Relaxed structures from a DFT study of the reaction Br* + H* → HBr(g) (recombinative desorption) at neighbouring atoms of two dimers in one row (Ge-Br and Sn-H) on otherwise H-covered Ge(001)-2×1

They can include metastable forms and reference structures, such as a clean host or a free molecule. Learned potentials proposed many of the starting structures, and made any amorphous part.

A slab (BrGe111H47Sn), relaxed in r2SCAN+rVV10 with the first 64 atoms held:
160
Lattice="16.001 0 0 0 16.001 0 0 0 25" pbc="T T F"
H 2 0.829 6
H 6 0.829 6
H 10.001 0.829 6
H 14.001 0.829 6
H 2 3.171 6
H 6 3.171 6
H 10.001 3.171 6
H 14.001 3.171 6
H 2 4.829 6
H 6 4.829 6
H 10.001 4.829 6
H 14.001 4.829 6
H 2 7.171 6
H 6 7.171 6
H 10.001 7.171 6
H 14.001 7.171 6
H 2 8.83 6
H 6 8.83 6
H 10.001 8.83 6
H 14.001 8.83 6
H 2 11.172 6
H 6 11.172 6
H 10.001 11.172 6
H 14.001 11.172 6
H 2 12.83 6
H 6 12.83 6
H 10.001 12.83 6
H 14.001 12.83 6
H 2 15.172 6
H 6 15.172 6
H 10.001 15.172 6
H 14.001 15.172 6
Ge 2 2 7
Ge 6 2 7
Ge 10.001 2 7
Ge 14.001 2 7
Ge 2 6 7
Ge 6 6 7
Ge 10.001 6 7
Ge 14.001 6 7
Ge 2 10.001 7
Ge 6 10.001 7
Ge 10.001 10.001 7
Ge 14.001 10.001 7
Ge 2 14.001 7
Ge 6 14.001 7
Ge 10.001 14.001 7
Ge 14.001 14.001 7
Ge 0 2 8.414
Ge 4 2 8.414
Ge 8.001 2 8.414
Ge 12.001 2 8.414
Ge 0 6 8.414
Ge 4 6 8.414
Ge 8.001 6 8.414
Ge 12.001 6 8.414
Ge 0 10.001 8.414
Ge 4 10.001 8.414
Ge 8.001 10.001 8.414
Ge 12.001 10.001 8.414
Ge 0 14.001 8.414
Ge 4 14.001 8.414
Ge 8.001 14.001 8.414
Ge 12.001 14.001 8.414
Ge 4.029 0.002 9.82
Ge 7.973 -0.001 9.826
Ge 12.03 -0.001 9.824
Ge 15.971 0.001 9.82
Ge 4.028 3.999 9.819
Ge 7.969 4.001 9.821
Ge 12.037 4 9.819
Ge 15.971 4 9.821
Ge 4.027 7.998 9.819
Ge 7.973 8.002 9.825
Ge 12.032 8.001 9.824
Ge 15.971 7.999 9.82
Ge 4.031 12.002 9.823
Ge 7.968 12.001 9.825
Ge 12.028 12.001 9.828
Ge 15.968 12.001 9.822
Ge 2 0.001 11.148
Ge 2 4 11.15
Ge 10.005 3.999 11.14
Ge 2 8 11.15
Ge 1.998 12.001 11.149
Ge 10.004 8.011 11.159
Ge 9.995 12.003 11.161
Ge 10.003 15.991 11.162
Ge 5.997 0.006 11.313
Ge 14.003 0.003 11.316
Ge 5.995 3.996 11.313
Ge 14.004 3.999 11.318
Ge 5.995 7.994 11.31
Ge 14.004 7.997 11.317
Ge 6 12.005 11.323
Ge 14.001 12.002 11.322
Ge 2.001 2 12.512
Ge 10.005 2.004 12.508
Ge 2.002 6 12.513
Ge 10.009 5.998 12.507
Ge 1.999 10 12.512
Ge 10 10.009 12.539
Ge 1.998 14.002 12.511
Ge 9.994 13.993 12.541
Ge 5.999 2.003 12.781
Ge 14.004 2.001 12.781
Ge 5.988 5.994 12.773
Ge 14.008 5.997 12.78
Ge 5.978 9.991 12.768
Ge 14.008 9.995 12.777
Ge 5.99 14.014 12.778
Ge 14.004 14.008 12.778
Ge 8.108 5.949 14.049
Ge 0.119 2.001 14.071
Ge 3.882 2.001 14.073
Ge 8.121 2.022 14.064
Ge 11.886 2.002 14.069
Ge 0.121 6 14.073
Ge 3.88 6 14.076
Ge 11.892 5.992 14.07
Ge 0.119 9.999 14.072
Ge 3.876 9.997 14.074
Ge 8.078 9.962 14.065
Ge 11.904 10.005 14.082
Ge 0.117 14.002 14.071
Ge 3.878 14.003 14.071
Ge 11.897 14.002 14.082
Ge 8.091 14.061 14.081
Ge 0.752 0.001 15.333
Ge 3.247 0.001 15.334
Ge 8.753 0.043 15.329
Ge 11.249 0.007 15.334
Ge 0.753 4 15.334
Ge 3.248 3.999 15.336
Ge 8.76 3.994 15.343
Ge 11.253 3.998 15.338
Ge 0.755 8 15.334
Ge 3.251 7.999 15.341
Ge 8.77 7.955 15.259
Ge 11.275 7.994 15.332
Ge 0.752 12.001 15.33
Ge 3.249 12.001 15.332
Ge 11.393 12.002 15.398
Sn 8.73 12.001 15.56
H 0.214 0.001 16.774
H 3.784 0.001 16.775
H 8.216 0.037 16.771
H 11.78 0.016 16.778
H 0.215 3.999 16.774
H 3.784 4 16.777
H 8.209 4.003 16.776
H 11.792 4.001 16.778
H 0.214 7.999 16.773
H 3.788 8.002 16.78
H 11.745 7.985 16.795
H 0.217 12 16.772
H 3.786 12.002 16.773
H 12.083 12.001 16.772
H 8.108 12.011 17.16
Br 7.924 7.973 17.452

A slab (Ge111H46Sn), relaxed in r2SCAN+rVV10 with the first 64 atoms held:
158
Lattice="16.001 0 0 0 16.001 0 0 0 25" pbc="T T F"
H 2 0.829 6
H 6 0.829 6
H 10.001 0.829 6
H 14.001 0.829 6
H 2 3.171 6
H 6 3.171 6
H 10.001 3.171 6
H 14.001 3.171 6
H 2 4.829 6
H 6 4.829 6
H 10.001 4.829 6
H 14.001 4.829 6
H 2 7.171 6
H 6 7.171 6
H 10.001 7.171 6
H 14.001 7.171 6
H 2 8.83 6
H 6 8.83 6
H 10.001 8.83 6
H 14.001 8.83 6
H 2 11.172 6
H 6 11.172 6
H 10.001 11.172 6
H 14.001 11.172 6
H 2 12.83 6
H 6 12.83 6
H 10.001 12.83 6
H 14.001 12.83 6
H 2 15.172 6
H 6 15.172 6
H 10.001 15.172 6
H 14.001 15.172 6
Ge 2 2 7
Ge 6 2 7
Ge 10.001 2 7
Ge 14.001 2 7
Ge 2 6 7
Ge 6 6 7
Ge 10.001 6 7
Ge 14.001 6 7
Ge 2 10.001 7
Ge 6 10.001 7
Ge 10.001 10.001 7
Ge 14.001 10.001 7
Ge 2 14.001 7
Ge 6 14.001 7
Ge 10.001 14.001 7
Ge 14.001 14.001 7
Ge 0 2 8.414
Ge 4 2 8.414
Ge 8.001 2 8.414
Ge 12.001 2 8.414
Ge 0 6 8.414
Ge 4 6 8.414
Ge 8.001 6 8.414
Ge 12.001 6 8.414
Ge 0 10.001 8.414
Ge 4 10.001 8.414
Ge 8.001 10.001 8.414
Ge 12.001 10.001 8.414
Ge 0 14.001 8.414
Ge 4 14.001 8.414
Ge 8.001 14.001 8.414
Ge 12.001 14.001 8.414
Ge 4.023 0.003 9.812
Ge 7.969 -0.001 9.821
Ge 15.975 0.003 9.816
Ge 4.036 4 9.823
Ge 7.971 4 9.824
Ge 12.035 4.001 9.822
Ge 15.972 4 9.822
Ge 4.024 7.996 9.815
Ge 7.963 8.005 9.831
Ge 12.022 8.009 9.837
Ge 15.968 7.998 9.819
Ge 4.035 11.998 9.825
Ge 7.97 11.999 9.825
Ge 12.038 11.998 9.828
Ge 15.972 12 9.821
Ge 12.039 15.999 9.821
Ge 2 0.003 11.148
Ge 10.004 0.017 11.147
Ge 2.003 4.001 11.146
Ge 10.005 4.018 11.145
Ge 1.997 7.994 11.145
Ge 2.002 11.997 11.149
Ge 9.984 8.004 11.184
Ge 9.999 11.993 11.16
Ge 5.987 0.019 11.297
Ge 14.013 0.011 11.31
Ge 6.004 4.008 11.324
Ge 14.005 4.005 11.318
Ge 5.983 7.971 11.311
Ge 14.007 7.986 11.316
Ge 6.009 11.986 11.328
Ge 14.008 11.993 11.326
Ge 2.004 2.002 12.511
Ge 10.008 2.016 12.505
Ge 2.005 5.998 12.514
Ge 9.992 6 12.537
Ge 2 9.994 12.508
Ge 2.002 14.001 12.507
Ge 10.029 14 12.511
Ge 10.019 10.028 12.591
Ge 5.966 14.02 12.742
Ge 6.002 2.003 12.777
Ge 14.008 2.005 12.778
Ge 6.037 5.991 12.806
Ge 13.992 5.996 12.79
Ge 5.988 9.966 12.774
Ge 14.018 9.979 12.776
Ge 14.03 14.013 12.761
Ge 8.068 14.115 14.024
Ge 0.122 2.003 14.07
Ge 3.886 2.003 14.07
Ge 8.124 2.026 14.058
Ge 11.891 2.019 14.064
Ge 0.118 5.998 14.068
Ge 3.896 5.996 14.063
Ge 11.88 6.023 14.086
Ge 8.143 6.062 14.123
Ge 8.043 9.617 14.12
Ge 11.942 9.921 14.121
Ge 0.126 9.99 14.072
Ge 3.879 9.984 14.066
Ge 0.128 14.002 14.071
Ge 3.878 14.005 14.07
Ge 11.932 14.022 14.063
Sn 8.821 11.886 15.119
Ge 0.756 0.003 15.331
Ge 3.25 0.005 15.331
Ge 8.78 0.049 15.321
Ge 11.273 0.014 15.324
Ge 0.757 4.002 15.332
Ge 3.252 4.003 15.331
Ge 8.743 4.015 15.315
Ge 11.24 4.01 15.33
Ge 0.757 7.992 15.335
Ge 3.252 7.987 15.334
Ge 0.76 11.996 15.324
Ge 3.258 11.993 15.319
Ge 11.488 11.99 15.339
Ge 11.156 7.967 15.398
Ge 8.608 7.868 15.791
H 8.221 0 16.752
H 11.791 0.006 16.773
H 0.22 3.997 16.774
H 3.788 3.999 16.773
H 8.225 3.967 16.764
H 11.784 3.988 16.769
H 0.219 7.996 16.776
H 3.792 7.998 16.773
H 11.895 7.968 16.755
H 0.233 12 16.77
H 3.793 11.998 16.762
H 11.96 12.038 16.801
H 0.22 15.998 16.773
H 3.789 15.999 16.773

A slab (Ge111H48Sn), relaxed in r2SCAN+rVV10 with the first 64 atoms held:
160
Lattice="16.001 0 0 0 16.001 0 0 0 25" pbc="T T F"
H 2 0.829 6
H 6 0.829 6
H 10.001 0.829 6
H 14.001 0.829 6
H 2 3.171 6
H 6 3.171 6
H 10.001 3.171 6
H 14.001 3.171 6
H 2 4.829 6
H 6 4.829 6
H 10.001 4.829 6
H 14.001 4.829 6
H 2 7.171 6
H 6 7.171 6
H 10.001 7.171 6
H 14.001 7.171 6
H 2 8.83 6
H 6 8.83 6
H 10.001 8.83 6
H 14.001 8.83 6
H 2 11.172 6
H 6 11.172 6
H 10.001 11.172 6
H 14.001 11.172 6
H 2 12.83 6
H 6 12.83 6
H 10.001 12.83 6
H 14.001 12.83 6
H 2 15.172 6
H 6 15.172 6
H 10.001 15.172 6
H 14.001 15.172 6
Ge 2 2 7
Ge 6 2 7
Ge 10.001 2 7
Ge 14.001 2 7
Ge 2 6 7
Ge 6 6 7
Ge 10.001 6 7
Ge 14.001 6 7
Ge 2 10.001 7
Ge 6 10.001 7
Ge 10.001 10.001 7
Ge 14.001 10.001 7
Ge 2 14.001 7
Ge 6 14.001 7
Ge 10.001 14.001 7
Ge 14.001 14.001 7
Ge 0 2 8.414
Ge 4 2 8.414
Ge 8.001 2 8.414
Ge 12.001 2 8.414
Ge 0 6 8.414
Ge 4 6 8.414
Ge 8.001 6 8.414
Ge 12.001 6 8.414
Ge 0 10.001 8.414
Ge 4 10.001 8.414
Ge 8.001 10.001 8.414
Ge 12.001 10.001 8.414
Ge 0 14.001 8.414
Ge 4 14.001 8.414
Ge 8.001 14.001 8.414
Ge 12.001 14.001 8.414
Ge 4.029 0.002 9.819
Ge 7.973 -0.001 9.825
Ge 12.03 -0.001 9.823
Ge 15.971 0.001 9.82
Ge 4.031 4 9.821
Ge 7.969 4 9.821
Ge 12.036 4 9.819
Ge 15.971 4 9.821
Ge 4.029 7.999 9.819
Ge 7.974 8.002 9.825
Ge 12.03 8.001 9.823
Ge 15.971 8 9.82
Ge 4.033 12.001 9.825
Ge 7.969 12.001 9.825
Ge 12.026 12.001 9.829
Ge 15.967 12.001 9.822
Ge 2 0.001 11.148
Ge 2.001 4 11.148
Ge 10.005 4 11.14
Ge 2 8 11.148
Ge 1.999 12.001 11.148
Ge 10.003 8.01 11.16
Ge 9.993 12 11.163
Ge 10.003 15.992 11.16
Ge 5.997 0.006 11.312
Ge 14.003 0.003 11.314
Ge 5.999 4 11.317
Ge 14.003 4 11.318
Ge 5.997 7.994 11.312
Ge 14.003 7.998 11.314
Ge 6.003 12.001 11.327
Ge 13.999 12.001 11.322
Ge 2.001 2 12.511
Ge 10.005 2.003 12.506
Ge 2.001 6 12.511
Ge 10.005 5.997 12.506
Ge 1.997 10 12.51
Ge 9.995 10.008 12.539
Ge 1.997 14.002 12.51
Ge 9.995 13.994 12.539
Ge 6 2.003 12.779
Ge 14.004 2.001 12.778
Ge 6 5.998 12.779
Ge 14.004 6 12.778
Ge 5.989 9.987 12.775
Ge 14.003 9.993 12.777
Ge 5.989 14.015 12.775
Ge 14.003 14.009 12.777
Ge 0.119 2.001 14.07
Ge 3.883 2 14.071
Ge 8.122 2.023 14.061
Ge 11.886 2.003 14.066
Ge 0.119 6 14.07
Ge 3.883 6 14.071
Ge 8.122 5.978 14.061
Ge 11.886 5.998 14.066
Ge 8.09 9.934 14.078
Ge 0.117 9.999 14.069
Ge 3.878 9.998 14.07
Ge 11.897 9.998 14.08
Ge 0.117 14.003 14.069
Ge 3.878 14.004 14.07
Ge 11.897 14.003 14.079
Ge 8.09 14.068 14.077
Ge 0.751 0.001 15.332
Ge 3.246 0.002 15.332
Ge 8.755 0.046 15.328
Ge 11.251 0.008 15.332
Ge 0.753 4 15.331
Ge 3.248 4 15.332
Ge 8.76 4 15.33
Ge 11.254 4 15.331
Ge 0.751 8 15.331
Ge 3.246 7.999 15.332
Ge 8.755 7.954 15.329
Ge 11.251 7.993 15.332
Ge 0.751 12.001 15.328
Ge 3.247 12.001 15.328
Ge 11.393 12.001 15.39
Sn 8.729 12.001 15.541
H 0.214 0.001 16.773
H 3.783 0.001 16.774
H 8.217 0.039 16.77
H 11.781 0.017 16.776
H 0.216 4 16.773
H 3.783 4.001 16.774
H 8.217 3.999 16.769
H 11.791 4.001 16.772
H 0.214 7.999 16.773
H 3.783 8.001 16.774
H 8.217 7.96 16.77
H 11.782 7.984 16.777
H 0.217 12 16.771
H 3.783 12.001 16.771
H 12.077 12.001 16.767
H 8.119 11.999 17.15

A slab (Ge111H46Sn), relaxed in r2SCAN+rVV10 with the first 64 atoms held:
158
Lattice="16.001 0 0 0 16.001 0 0 0 25" pbc="T T F"
H 2 0.829 6
H 6 0.829 6
H 10.001 0.829 6
H 14.001 0.829 6
H 2 3.171 6
H 6 3.171 6
H 10.001 3.171 6
H 14.001 3.171 6
H 2 4.829 6
H 6 4.829 6
H 10.001 4.829 6
H 14.001 4.829 6
H 2 7.171 6
H 6 7.171 6
H 10.001 7.171 6
H 14.001 7.171 6
H 2 8.83 6
H 6 8.83 6
H 10.001 8.83 6
H 14.001 8.83 6
H 2 11.172 6
H 6 11.172 6
H 10.001 11.172 6
H 14.001 11.172 6
H 2 12.83 6
H 6 12.83 6
H 10.001 12.83 6
H 14.001 12.83 6
H 2 15.172 6
H 6 15.172 6
H 10.001 15.172 6
H 14.001 15.172 6
Ge 2 2 7
Ge 6 2 7
Ge 10.001 2 7
Ge 14.001 2 7
Ge 2 6 7
Ge 6 6 7
Ge 10.001 6 7
Ge 14.001 6 7
Ge 2 10.001 7
Ge 6 10.001 7
Ge 10.001 10.001 7
Ge 14.001 10.001 7
Ge 2 14.001 7
Ge 6 14.001 7
Ge 10.001 14.001 7
Ge 14.001 14.001 7
Ge 0 2 8.414
Ge 4 2 8.414
Ge 8.001 2 8.414
Ge 12.001 2 8.414
Ge 0 6 8.414
Ge 4 6 8.414
Ge 8.001 6 8.414
Ge 12.001 6 8.414
Ge 0 10.001 8.414
Ge 4 10.001 8.414
Ge 8.001 10.001 8.414
Ge 12.001 10.001 8.414
Ge 0 14.001 8.414
Ge 4 14.001 8.414
Ge 8.001 14.001 8.414
Ge 12.001 14.001 8.414
Ge 4.037 0.001 9.823
Ge 7.975 -0.001 9.828
Ge 15.971 0.001 9.82
Ge 4.023 3.998 9.814
Ge 7.962 4.001 9.817
Ge 12.037 4.004 9.821
Ge 15.971 3.999 9.818
Ge 4.031 8 9.818
Ge 7.974 8.003 9.825
Ge 12.042 8.003 9.822
Ge 15.974 8 9.819
Ge 4.03 12.003 9.821
Ge 7.96 11.998 9.829
Ge 12.022 11.994 9.837
Ge 15.966 12.002 9.821
Ge 12.027 15.999 9.829
Ge 1.999 3.997 11.148
Ge 9.996 3.983 11.138
Ge 2.003 8.003 11.148
Ge 1.998 12.005 11.144
Ge 2.002 15.999 11.145
Ge 10.011 8.024 11.155
Ge 9.98 12.011 11.174
Ge 10.001 15.973 11.168
Ge 5.988 3.985 11.304
Ge 14.009 3.993 11.316
Ge 6 8.009 11.311
Ge 14.011 8.006 11.318
Ge 5.991 12.021 11.324
Ge 14.004 12.01 11.323
Ge 6.004 15.992 11.323
Ge 14.004 15.998 11.315
Ge 2.003 1.997 12.51
Ge 10.004 1.992 12.508
Ge 2.002 6 12.506
Ge 10.032 6.006 12.491
Ge 2.003 10.005 12.507
Ge 2.004 14.002 12.512
Ge 10.034 10 12.574
Ge 9.981 13.986 12.569
Ge 5.968 5.992 12.743
Ge 6.001 1.999 12.778
Ge 14.006 1.996 12.778
Ge 14.026 5.997 12.766
Ge 5.992 10.006 12.767
Ge 14.019 10.007 12.777
Ge 6.036 14.012 12.808
Ge 13.993 14.009 12.787
Ge 8.077 5.93 14.031
Ge 0.121 1.997 14.069
Ge 3.885 1.996 14.069
Ge 8.121 1.998 14.063
Ge 11.889 1.986 14.065
Ge 0.128 6.001 14.072
Ge 3.878 5.997 14.07
Ge 11.918 5.984 14.057
Ge 0.129 10.007 14.069
Ge 3.884 10.009 14.063
Ge 11.941 10.082 14.114
Ge 8.057 10.185 14.126
Ge 0.117 14.002 14.065
Ge 3.895 14.003 14.06
Ge 11.89 13.974 14.095
Ge 8.119 13.926 14.154
Ge 8.848 8.05 14.881
Ge 0.755 3.997 15.33
Ge 3.25 3.995 15.33
Ge 8.785 3.982 15.326
Ge 11.276 3.994 15.324
Ge 0.761 8.005 15.327
Ge 3.257 8.007 15.322
Ge 11.323 8.018 15.272
Ge 0.759 12.007 15.33
Ge 3.255 12.009 15.328
Ge 0.756 15.998 15.33
Ge 3.251 15.996 15.329
Ge 8.739 15.997 15.31
Ge 11.239 15.993 15.326
Ge 11.295 12.027 15.458
Sn 8.588 12.038 16.039
H 12.184 12.02 16.722
H 0.219 0.001 16.772
H 3.788 0.001 16.771
H 11.775 0.024 16.769
H 8.233 0.051 16.764
H 0.22 4.001 16.772
H 3.788 4.004 16.771
H 8.222 4.039 16.756
H 11.797 4.012 16.771
H 0.23 8.001 16.771
H 3.794 8.002 16.764
H 11.605 7.964 16.783
H 0.223 12 16.772
H 3.795 12.001 16.768

A slab (Ge111H46Sn), relaxed in r2SCAN+rVV10 with the first 64 atoms held:
158
Lattice="16.001 0 0 0 16.001 0 0 0 25" pbc="T T F"
H 2 0.829 6
H 6 0.829 6
H 10.001 0.829 6
H 14.001 0.829 6
H 2 3.171 6
H 6 3.171 6
H 10.001 3.171 6
H 14.001 3.171 6
H 2 4.829 6
H 6 4.829 6
H 10.001 4.829 6
H 14.001 4.829 6
H 2 7.171 6
H 6 7.171 6
H 10.001 7.171 6
H 14.001 7.171 6
H 2 8.83 6
H 6 8.83 6
H 10.001 8.83 6
H 14.001 8.83 6
H 2 11.172 6
H 6 11.172 6
H 10.001 11.172 6
H 14.001 11.172 6
H 2 12.83 6
H 6 12.83 6
H 10.001 12.83 6
H 14.001 12.83 6
H 2 15.172 6
H 6 15.172 6
H 10.001 15.172 6
H 14.001 15.172 6
Ge 2 2 7
Ge 6 2 7
Ge 10.001 2 7
Ge 14.001 2 7
Ge 2 6 7
Ge 6 6 7
Ge 10.001 6 7
Ge 14.001 6 7
Ge 2 10.001 7
Ge 6 10.001 7
Ge 10.001 10.001 7
Ge 14.001 10.001 7
Ge 2 14.001 7
Ge 6 14.001 7
Ge 10.001 14.001 7
Ge 14.001 14.001 7
Ge 0 2 8.414
Ge 4 2 8.414
Ge 8.001 2 8.414
Ge 12.001 2 8.414
Ge 0 6 8.414
Ge 4 6 8.414
Ge 8.001 6 8.414
Ge 12.001 6 8.414
Ge 0 10.001 8.414
Ge 4 10.001 8.414
Ge 8.001 10.001 8.414
Ge 12.001 10.001 8.414
Ge 0 14.001 8.414
Ge 4 14.001 8.414
Ge 8.001 14.001 8.414
Ge 12.001 14.001 8.414
Ge 4.028 0.002 9.818
Ge 7.973 -0.001 9.825
Ge 15.972 0.002 9.819
Ge 4.029 4 9.819
Ge 7.968 4.001 9.82
Ge 12.038 4.001 9.818
Ge 15.972 4 9.82
Ge 4.028 7.999 9.818
Ge 7.973 8.003 9.828
Ge 12.029 8.003 9.828
Ge 15.971 7.999 9.819
Ge 4.034 12.001 9.824
Ge 7.969 12 9.828
Ge 12.028 11.999 9.831
Ge 15.969 12.001 9.821
Ge 12.032 15.999 9.824
Ge 2 0.001 11.147
Ge 2.001 4 11.148
Ge 10.004 4 11.139
Ge 2 7.999 11.147
Ge 2 12.001 11.147
Ge 9.998 8.015 11.172
Ge 9.992 12.001 11.17
Ge 10.002 15.993 11.158
Ge 5.996 0.007 11.309
Ge 14.007 0.004 11.313
Ge 5.996 3.997 11.312
Ge 14.006 3.998 11.316
Ge 5.995 7.993 11.311
Ge 14.006 7.996 11.316
Ge 6.002 12.002 11.327
Ge 14.004 12.002 11.323
Ge 2.002 2 12.511
Ge 10.006 2.004 12.502
Ge 2.001 6 12.51
Ge 10.01 6.002 12.51
Ge 2 10 12.508
Ge 1.999 14.002 12.509
Ge 10.003 13.991 12.541
Ge 10.02 10.014 12.567
Ge 6 2.002 12.777
Ge 14.005 2.001 12.779
Ge 5.995 5.994 12.774
Ge 14.007 5.996 12.777
Ge 5.987 9.986 12.775
Ge 14.016 9.994 12.775
Ge 5.992 14.016 12.773
Ge 14.008 14.011 12.775
Ge 0.12 2 14.07
Ge 3.884 2 14.07
Ge 8.122 2.017 14.053
Ge 11.886 2.003 14.064
Ge 0.12 5.999 14.07
Ge 3.882 5.998 14.069
Ge 8.108 5.97 14.059
Ge 11.895 5.994 14.069
Ge 8.073 9.928 14.096
Ge 0.124 9.999 14.07
Ge 3.878 9.997 14.068
Ge 11.93 10.004 14.101
Ge 0.12 14.003 14.069
Ge 3.881 14.005 14.067
Ge 11.906 14.004 14.081
Ge 8.088 14.052 14.075
Ge 0.754 0.001 15.332
Ge 3.249 0.001 15.331
Ge 8.751 0.038 15.315
Ge 11.247 0.008 15.328
Ge 0.754 4 15.332
Ge 3.249 3.999 15.331
Ge 8.756 3.993 15.324
Ge 11.25 3.998 15.33
Ge 8.747 7.946 15.336
Ge 0.754 7.999 15.331
Ge 3.249 7.998 15.33
Ge 11.264 7.992 15.33
Ge 0.756 12.002 15.328
Ge 3.252 12.002 15.326
Ge 11.401 12.008 15.394
Sn 8.703 11.999 15.611
H 0.218 0 16.774
H 3.786 0 16.773
H 8.213 0.041 16.756
H 11.775 0.021 16.773
H 0.218 3.999 16.774
H 3.786 4.001 16.773
H 8.211 3.99 16.762
H 11.785 3.997 16.773
H 0.219 7.999 16.773
H 3.787 8 16.772
H 11.798 7.971 16.773
H 0.223 12 16.771
H 3.79 12.002 16.767
H 12.115 12.02 16.758
